{"formula": "amorphous In-Ga-Zn oxide (In:Ga:Zn = 1:3:2)", "case": "O atom (bonded to 1 In and 2 Ga at 1.85 to 2.17 Å), defect-free, quenched sample 6", "xc": "r2SCAN with semicore states", "remark": "such values missed their lab check; a learned potential made the glass", "quadrupole coupling C_Q of ¹⁷O [MHz]": 4.91}
{"formula": "CCCC(CF2)O* → CCCC(CF)O* + F* step on a θ-CuAl2(101) slab with mixed Al/Cu termination", "xc": "rev-vdW-DF2", "remark": "this method missed its lab check; the surface itself rearranges", "activation barrier from the adsorbed reactant [eV]": 0.25}
{"formula": "bare (111)-oriented silver surface", "case": "ordered monolayer of the alkyne C8H6 (R-C≡CH → RCC* + ½ H2, R = phenyl), molecules packed at 3.47 per nm², 1 to a cell", "xc": "r2SCAN+rVV10 on rev-vdW-DF2 geometries", "remark": "this kind of calculation missed its lab check; such changes were mostly too negative", "change in work function on coating [eV]": -1.17}
{"formula": "the reaction Ru(EtCp)2* → Ru(EtCp)* + (EtCp)* on Al-terminated RuAl(100) precovered with 2.5 CH3 per nm²", "case": "1.61 nm² cell", "xc": "harmonic transition-state theory on RPBE//rev-vdW-DF2", "remark": "the saddle has no imaginary mode on a rigid slab; DFT didn't follow the whole path; may be too fast, as any rise to the separated fragments isn't counted", "log10 of the reaction probability per collision from the gas (300 °C, if the layer doesn't block it)": -30.4}
{"formula": "HCN* → CH* + N* on Al-precovered Al/Co-terminated CoAl(110) (14.3 Al/nm²)", "case": "A = 0.91 nm²", "xc": "harmonic transition-state theory on RPBE//rev-vdW-DF2", "remark": "the surface itself rearranges", "log10 of the backward rate constant in s⁻¹ (300 °C, per site at unit coverages)": -7.1}
{"formula": "near-interface O vacancy in GeO2/Ge(001)", "case": "1.9 Å into the amorphous GeO2 from interface 1, total charge 0, reaction: Ge-Ge + HF → Ge-F + H-Ge", "xc": "r2SCAN + harmonic transition-state theory", "remark": "one path at one site in one model; an end point may not be fully relaxed; only H's modes are counted; no tunnelling; not checked against measurements", "kinetic isotope effect on the forward rate, hydrogen over deuterium (at 125 °C)": 4.1, "kinetic isotope effect on the forward rate, hydrogen over deuterium (at 400 °C)": 2.4}
{"formula": "gas-phase formation of MoO2(PH2)Br and HBr from MoO2Br2 and PH3 by protonolysis", "xc": "CCSD(T)//ωB97X-D3(BJ)", "remark": "the same calculation in ωB97M-V missed its lab check on transition metals' reaction enthalpies", "reaction enthalpy at 298 K [kJ/mol]": 85.2}
{"formula": "gas-phase formation of GaH(C2H5)2 and GeH3CH2CH3 from Ga(C2H5)3 and GeH4 via ligand exchange", "xc": "transition-state theory with Eckart tunneling on ωB97M-V//ωB97X-D3(BJ)", "remark": "not checked against measurements", "log10 of the rate constant in cm³ molecule⁻¹ s⁻¹ (100 °C, high-pressure limit)": -32.8, "log10 of the rate constant in cm³ molecule⁻¹ s⁻¹ (200 °C, high-pressure limit)": -28.8, "log10 of the rate constant in cm³ molecule⁻¹ s⁻¹ (300 °C, high-pressure limit)": -26.2, "log10 of the rate constant in cm³ molecule⁻¹ s⁻¹ (400 °C, high-pressure limit)": -24.3}
{"formula": "SiH3CH3* → SiH2CH3* + H* on Si-terminated PtSi(011) (b < a < c) with 7.6 F nm⁻² preadsorbed", "case": "A = 1.58 nm²", "xc": "harmonic transition-state theory on r2SCAN+rVV10//rev-vdW-DF2", "remark": "the same calculation in rev-vdW-DF2 missed its lab check on clean surfaces' barriers; the surface itself rearranges; the layer rearranges into a lower form than its reference; it may split as it lands; the layer has a lower arrangement that the search missed; the saddle has no imaginary mode on a rigid slab; counts from the reactant's rearranged layer; the top may be too high, as its layer is in a higher form than the reactant's; may include a further rebuilding of the surface", "log10 of the forward rate constant in s⁻¹ (200 °C)": 5.1, "log10 of the forward rate constant in s⁻¹ (300 °C)": 6.4, "log10 of the forward rate constant in s⁻¹ (400 °C)": 7.2}
{"formula": "gaseous Sn(hmds)(OH)", "case": "name: (bis(trimethylsilyl)amido)(hydroxo)tin", "xc": "ωB97M-V without VV10//ωB97X-D3(BJ)", "remark": "not checked against measurements", "mean static electronic polarizability [Å³]": 25.8}
{"formula": "aminated monoclinic HfO2(001) with 3.8 bridging NH2 and 3.8 bridging OH per nm²", "case": "band of the O-H stretch of hydrogen-bonded OH bonded to two Hf (the higher in wavenumber of 2 such; one mode per cell) at the reacting site after the step N-H* + MoO2Cl2 → N-MoO2Cl* + HCl, simulation cell of 1.1 nm²", "xc": "r2SCAN+rVV10", "remark": "not checked against measurements; the product may have lower forms", "infrared intensity (per cell, field normal to the surface) [km/mol]": 0.9}
{"formula": "a-InGaO (In:Ga = 1:2)", "case": "O atom (bonded to 2 Ga; to 1 In and 2 Ga without the defect; 1.55 Å from the defect) at interstitial H (charge -1; as a hydroxyl; nearest metals Ga at 2.4 Å, Ga at 2.5 Å, Ga at 2.5 Å, In at 2.9 Å and Ga at 3.2 Å)", "xc": "LAK on r2SCAN geometries", "remark": "such values missed their lab check; a learned potential made the glass; metals trap two of the electrons, and in HSE06 such forms are almost never as stable as charge +1", "quadrupole coupling C_Q of ¹⁷O [MHz]": 3.96}